- amorphous InGaZnO4 of low density (5.24 g/cm³), In atom (bonded to 5 O; 3.05 Å from the defect) at an O vacancy (charge +2; the missing O was bonded to 1 In, 1 Ga and 1 Zn; nearest metals In at 2.3 Å, Zn at 2.4 Å, Ga at 2.8 Å, In at 3.1 Å and Ga at 3.4 Å): r2SCAN (remark: such values missed their lab check, which had only other elements; a learned potential made the glass) C_Q(¹¹⁵In) 184 MHz, asymmetry parameter η of the electric field gradient tensor 0.83